First-principles data

Crystal, Symmetry, Case, Method, Remark, Result
wurtzite AlN, P63mc, "Ga on Al's site next to Zn on Al's site, charge 0, spin 1/2, about Cs symmetry, nucleus: Al with 4 N at 1.87 to 1.90 Å, 1.9 Å from the atom with the most spin", HSE06, the isotropic part lacks core polarization, principal ²⁷Al hyperfine coupling of smallest magnitude -21.4 MHz; intermediate-magnitude principal value of the ²⁷Al hyperfine tensor -23.7 MHz; largest-magnitude principal component of A(²⁷Al) -24.3 MHz
GaAs(110) (clean surface), -, "surface Ga atom (bonded to 3 As, and to Cl of the adsorbate; 0.5 Å below the adsorbate-free surface's top heavy atom) beside intact adsorbed ZrCl4, adsorbed at a surface density of 0.74 × 10¹⁴ per cm²", r2SCAN ΔSCF on r2SCAN+rVV10 geometries, "its lab check passed, but had no case like this; its calibration, in a metal, may not carry over", "EB(Ga 2p3/2) (adsorbate-free surface E_vac = 0, calibrated to one experimental line) 1122.04 eV"
Al2O3 on Al0.25Ga0.75N(0001), -, "Al atom (bonded to 1 O at 1.76 Å, 2 N at 1.85 to 1.87 Å and 1 F at 1.91 Å; bonded to the added F; 0.8 Å into the Al0.25Ga0.75N from the interface at the Ga face (0001) of Al0.25Ga0.75N) at an N vacancy with added F (charge +2; 1.4 Å into the Al0.25Ga0.75N from the interface at the Ga face (0001) of Al0.25Ga0.75N) in a stack", r2SCAN ΔSCF on HSE06 geometries, atoms' shifts narrowly missed their lab check; one small model of the interface; the glass has partly ordered; the frozen core made Al's shifts 12% off in test molecules, Al 2p binding energy minus its average over interior sites of the Al₀.₂₅Ga₀.₇₅N without the defect 1.85 eV
ZrHfO₄, "Pc, #7", "substitutional F impurity at the O site (FO), O site, CN = 1 Hf + 2 Zr, ⟨d⟩ = 2.11 Å, M = 1 μB (q = 0) and 0 μB (q = -1)", DD-r2SCAN, a lower electronic state was found; the host also self-traps holes; such values missed their lab check, "vertical PL energy, valence band hole captured by the defect at q = -1 4.43 eV"